Crystal  System  Functional  Remark  Result
N_O at the 180° domain wall on (010) in polar orthorhombic HfO2 (space group Pca2_1)  with the tetragonal pattern reversed and the polar layers in register, which is locally Pbca, at -2% biaxial strain across the polar axis, charge -1, defect at (0.25, 0.75, 0.25) of the non-polar parent's cell, 3-fold O site, one defect per 52 Å² of wall, wall moving with oxygen crossing the cation plane  LDA on r2SCAN+rVV10 geometries  not checked against measurements; uncorrected for its images' field, which can attract the wall  barrier to the wall stepping through the defect in the more favorable direction 0.752 eV; domain-wall step barrier through the defect, harder direction 0.781 eV; largest overall uphill energy for the domain wall to get past the defect, easier of the two directions 0.807 eV; overall migration barrier of the domain wall past the defect in the harder direction 0.836 eV
Lu_Al at the 180° (10-10) domain wall in wurtzite AlN  the zigzag inversion boundary IDB*, charge 0, one defect per 185 Å² of wall, wall moving held flat  HSE06 on r2SCAN+rVV10 geometries  not checked against measurements  barrier to the wall stepping through the defect in the more favorable direction 5.896 eV; domain-wall step barrier through the defect, harder direction 6.034 eV; largest overall uphill energy for the domain wall to get past the defect, easier of the two directions 6.011 eV; overall migration barrier of the domain wall past the defect in the harder direction 6.034 eV; domain-wall propagation barrier in the absence of the defect, at equal wall area 5.947 eV